Computed values

1. SnGe5Si4 [I-4]: HSE06 net magnetic moment μ 0.0 μB/atom